crystal; symmetry; system; method; remark; result
zircon-type ZrSiO₄; -; F replacing O paired with P replacing Si, charge +1, spin 1/2, about Cs symmetry, nucleus: O with 1 P at 1.54 Å and 2 Zr at 2.22 to 2.41 Å, 1.54 Å from the atom with the most spin, mean of 2 alike; DD-PBE0 on HSE06 geometries; this charge is never the stable one; "isotropic ¹⁷O hyperfine coupling a -36.4 MHz; axial ¹⁷O hyperfine coupling b (A∥ = a + 2b) -16.0 MHz; quadrupole coupling eQVzz/h of ¹⁷O -5.28 MHz; net spin on the atom (in its Voronoi cell) 0.088 electrons"
O₃ on the SrO-terminated, hydroxylated tetragonal SrTiO₃(001) surface (3.3 nm⁻² OH bridging two Sr atoms, 3.3 nm⁻² lattice OH); -; coverage 0.83 per nm², reacted: split into O2 (on Sr) and O (on O and Sr), 1 O-O bond opened; RPBE-D3//r2SCAN+rVV10; "not checked against measurements; the real surface's reconstruction is left out; the surface is metastable, as it has a lower form; other products may be lower"; reactive adsorption energy from the gas (negative if exothermic) -0.81 eV
B1 MgO; -; N replacing O paired with Na replacing Mg, charge 0, spin 1, about C2v symmetry, nucleus: Na with 5 O at 2.15 to 2.22 Å and 1 N at 2.24 Å, part of the defect, 2.24 Å from the atom with the most spin; PBEsol on HSE06 geometries; the isotropic part lacks core polarization; "isotropic ²³Na hyperfine coupling a 0.22 MHz; axial ²³Na hyperfine coupling b (A∥ = a + 2b) 4.14 MHz"
non-crystalline In-Ga oxide of metal composition In:Ga = 2:1; -; "O atom (bonded to 2 In and 2 Ga; 2.64 Å from the defect) at an O vacancy holding one H (charge +1; as H on metal; the missing O was bonded to 2 In and 2 Ga; nearest metals Ga at 2.0 Å, In at 2.0 Å, In at 2.2 Å, Ga at 2.5 Å and Ga at 3.7 Å)"; r²SCAN; "not checked against measurements; a learned potential made the glass; without the cell's charged background, about 0.2 eV higher per unit of positive charge; with the core hole its sign may differ"; "initial-state O 1s binding-energy shift (relative to its element's mean in the defect-free film) 0.23 eV; initial-state O 1s binding-energy shift (relative to the same atom without the defect) 0.30 eV"
rutile TiO₂; -; Ni replacing Ti, charge -1, spin 1/2, about C2h symmetry, nucleus: O with 2 Ti at 1.87 Å and 1 Ni at 2.05 Å, 2.05 Å from the atom with the most spin, mean of 2 alike; HSE; -; net p spin on the atom (in its PAW sphere) 0.035 electrons
bare monoclinic HfO₂(1̄11) slab; -; one impact of a neutral 25 eV Kr atom, projectile launched perpendicular to the surface, aimed to miss oxygen 1.2 Å deep by 0.80 Å and hafnium 1.2 Å deep by 1.59 Å, 0 K substrate, depths taken from the highest host atom, negative above it; r2SCAN molecular dynamics; one trajectory, not a mean; "kinetic energy of the projectile (at 1.3 fs) 25.04 eV; kinetic energy of the projectile (at 9.8 fs) 25.06 eV; kinetic energy of the projectile (at 18.4 fs) 24.89 eV; kinetic energy of the projectile (at 27 fs) 23.58 eV; kinetic energy of the projectile (at 35.7 fs) 18.19 eV; kinetic energy of the projectile (at 47.2 fs) 6.79 eV"
4H-SiC; -; B replacing Si paired with Cl replacing C, 4H polytype, charge -1, spin 1/2, on the hexagonal site of C and the quasi-cubic site of Si, about C1 symmetry, nucleus: B with 3 C at 1.65 Å, part of the defect, 3.91 Å from the atom with the most spin; DD-PBE0 on HSE06 geometries; -; "isotropic ¹¹B hyperfine coupling a 1.49 MHz; axial ¹¹B hyperfine coupling b (A∥ = a + 2b) 0.36 MHz; quadrupole coupling eQVzz/h of ¹¹B 3.85 MHz; net spin on the atom (in its Voronoi cell) 0.003 electrons"
reaction in water of the HF₂⁻ anion with the silicon nitride model compound SiF₃-N(SiH₃)₂ to break the Si–N bond; -; 1 further explicit water, etchant at 1 mol/L, associative path; PBE0-D3(BJ)/SMD//B3LYP-D4; "this method missed its lab check; with so few waters the separated reactants lie too high, so the etchant seems too reactive"; "Gibbs energy of the reactant complex relative to the separated reactants (25 °C) 41.5 kJ/mol; Gibbs energy of the first intermediate relative to the separated reactants (adduct, 25 °C) -17.6 kJ/mol; Gibbs energy of the second transition state relative to the separated reactants (Si-O forms and 2 H transfers, 25 °C) 33.0 kJ/mol; Gibbs energy of the second intermediate relative to the separated reactants (adduct, 25 °C) -19.2 kJ/mol; Gibbs energy of the third transition state relative to the separated reactants (Si-N breaks, 25 °C) -18.0 kJ/mol; Gibbs energy of the product complex relative to the separated reactants (25 °C) -56.0 kJ/mol"
distorted form of the adsorbate-free c-TaN(100) surface; -; "surface Ta atom (bonded to 5 N, and to Cl of the adsorbate; 0.5 Å below the adsorbate-free surface's top heavy atom; one of 3 alike) beside reacted GaCl3 (split into Cl2Ga (on Ta) and Cl (on Ta)), θ = 0.65 nm⁻²"; r2SCAN ΔSCF on r2SCAN+rVV10 geometries; "its lab check passed, but had no case like this; the thin slab distorts; the surface is metastable, as it has a lower form; the slab is probably too thin, so it may be 0.4 eV off; other products may be lower"; "core-level Ta 4f7/2 binding-energy shift (relative to the substrate's own line) 0.02 eV; initial-state part of the Ta 4f7/2 shift (relative to the substrate's own line) -0.04 eV; final-state (screening) part of the Ta 4f7/2 shift (relative to the substrate's own line) 0.06 eV"
dissociation of adsorbed HCHO into adsorbed HCO and H on Mo(110) with 1.7 preadsorbed ethylbenzene molecules per nm²; -; 1.75 nm² cell, PhEt: ethylbenzene; RPBE//rev-vdW-DF2; "the search may have missed a lower arrangement of the layer; the clean surface's cell may differ in width"; energy of the transition state less that on the clean surface, both relative to the gas 0.20 eV
gas-phase dissociative electron attachment e⁻ + WO2(OtBu)2 → WO2(OtBu)⁻ + OtBu; -; -; PBE0-D3(BJ)//ωB97X-D3(BJ); not checked against measurements; thermochemical threshold energy at 0 K 2.83 eV
InGaZnO₄ glass; -; reaction In-O + H2S → In-SH + H-O of one molecule with one In-O bond, at one 2.23 Å bond picked for a low transition state, with the attacked In bonded to 6 O, and the leaving O to 1 Ga, 2 Zn and 1 In at angles of 95°, 123° and 126° to the bond; r2SCAN+rVV10; "this method missed its lab check on reaction energies; a learned potential made the glass; other bonds change too; the search is unsure in glasses with a metal; the molecule falls apart with no barrier"; "free energy of reaction (each gas at 1 bar, 25 °C) 0.50 eV; free energy of reaction (each gas at 1 bar, 400 °C) 1.15 eV; free energy of reaction (each gas at 1 bar, 900 °C) 1.98 eV"
tetragonal (P42/nmc) ZrO2 with Nd on 6.25% of the cation sites and compensating vacancies on 1.56% of the O sites; -; clamped to the polar phase's (111) plane at +2% biaxial strain, in its own lowest orientation, one quasi-random Zr30Nd2O63 cell; r2SCAN+rVV10; "not checked against measurements; the tetragonal cell is distorted, and is tetragonal only on average"; mean optical permittivity 4.97
orthorhombic Sb₂Se₃; #62; Mg replacing Sb, 4c site, 6-fold coordinated by selenium, average site–Se distance 2.95 Å; r2SCAN+rVV10 with HSE06 band edges; this method missed its lab check; "highest stable charge 1 e; lowest stable charge -1 e"
low-cristobalite SiO₂ (101) facet terminated by single silanols at 4.9/nm²; -; "O atom (in GeH3O3; bonded to H and O; accepting an H bond from O, donating an H bond to O) of the adsorbed product of the step O-GeH3* + O3 → O-GeH2(OOOH)* (earlier: Ge2H6 binds at O-H and loses GeH3 as GeH4; GeH3 = germyl), θ = 0.61 nm⁻²"; r2SCAN ΔSCF on r2SCAN+rVV10 geometries; "its lab check passed, but had no case like this; the product may have lower forms"; "core-level O 1s binding energy (from the vacuum level of the adsorbate-free surface, calibrated to one measured line) 539.48 eV; core-level O 1s binding-energy shift (relative to the substrate's own line) 1.51 eV; initial-state part of the O 1s shift (relative to the substrate's own line) 1.58 eV; final-state (screening) part of the O 1s shift (relative to the substrate's own line) -0.07 eV"
amorphous In-Ga oxide (In:Ga = 1:2); -; "O atom (bonded to 1 In and 3 Ga; 2.70 Å from the defect) at an O vacancy holding one H (charge -1; as H on metal; the missing O was bonded to 3 Ga; nearest metals Ga at 1.9 Å, Ga at 2.2 Å, Ga at 2.5 Å, Ga at 2.5 Å and Ga at 2.9 Å)"; r²SCAN; "not checked against measurements; a learned potential made the glass; metals trap two of the electrons, and in HSE06 such forms are almost never as stable as charge +1; includes a lasting rearrangement of the glass; without the cell's charged background, about 0.2 eV higher per unit of positive charge; with the core hole its sign may differ"; "initial-state O 1s binding-energy shift (relative to its element's mean in the defect-free film) 0.59 eV; initial-state O 1s binding-energy shift (relative to the same atom without the defect) -0.17 eV"